Ca₄Se₃ (R-3m, #166) / MGGAC / computed VBM–CBM gap 0.2 eV
Mg2Zn3SSe4 (R3m), Cd substituting for Mg (site 2 of 2), 1 in 8 / SevenNet-l3i5 (machine-learned potential) / substitution energy 1.3 eV
CaPd₂P₂ (P2/m, #10), neutral boron interstitial defect, pure-element reservoirs, 30-atom supercell / r2SCAN+SOC (remark: doubtful: it includes the strain energy of another functional's geometry) / defect formation enthalpy ΔHf 2.2 eV
Li₂HCl (R-3m, #166) / PBEsol / average electron effective mass 0.45 mₑ
Mo2STe3, As substituting for Te (site 2 of 3) in a sheet, 1 in 18 / SOGGA (remark: doubtful) / vacuum work function 5.2 eV
Sc₃Pd₂Al₃Si (P-62m, #189) / HSE06 / computed VBM–CBM gap 0.0 eV
Co₂FeAl (Fm-3m, #225), zinc dopant on a cobalt site, 1/16 substitution / SevenNet-0 (machine-learned potential) / substitution energy 1.0 eV
hexagonal Ti₃Sn (10-10), film thickness 15.2 Å / rev-vdW-DF2 (remark: doubtful: it includes the strain energy of another functional's geometry) / surface energy per unit area 1.7 J/m2
Zr2Mn3Ge4 (Fmmm) / LDA / density of states within about 0.4 eV of the Fermi energy 0.574 states/eV per atom / spin polarization near the Fermi level 13.91 % / highest spin moment of any atom 1.887 μ_B
Cu₂In (001) (Cmcm, #63), film thickness 8.5 Å / HSE06 / computed VBM–CBM gap 0.0 eV
MgNi3 (P63/mmc), (10-10) surface, 8.9 Å film / r²SCAN / vacuum work function 3.9 eV
ordered Ba₀.₅Ca₀.₅O (P4/mmm, #123) / LDA / mean atomic volume 17 A^3/atom
CaMg8Rh4 (C2/m), neutral Rh vacancy, 26-atom cell / PBEsol / density of states within about 0.4 eV of the Fermi energy 0.495 states/eV per atom
K₂Ag₂GeSe₄ (Fddd, #70) / PBEsol / ΔHf -0.6 eV per atom
Ta6CrRu (I4/mmm), (100) surface, 11.2 Å film / HSE06 (remark: doubtful: it includes the strain energy of another functional's geometry) / surface energy per unit area 3.0 J/m2
Cs₂RbCrF₆ (Fm-3m, #225) / PBEsol / highest spin moment of any atom 2.499 μ_B / νH 0.322 / polycrystalline P-wave velocity 3.562 km/s / S-wave velocity of the polycrystalline material 1.827 km/s / Debye temperature (elastic) 228.6 K